* GaFe₂Si in P4/mmm: r²SCAN Fe 3d projected DOS at the Fermi level (states/eV per Fe atom) 1.28, Ga 4s projected DOS at the Fermi level (states/eV per Ga atom) 0.002, Ga 4p projected DOS at the Fermi level (states/eV per Ga atom) 0.092, Si 3p projected DOS at the Fermi level (states/eV per Si atom) 0.073